formula; space group; method; remark; relative energy vs. the P21/m polymorph [meV atom⁻¹]
AuAg; P4/nmm, No. 129; HSE; doubtful: it includes the strain energy of another functional's geometry; 41.21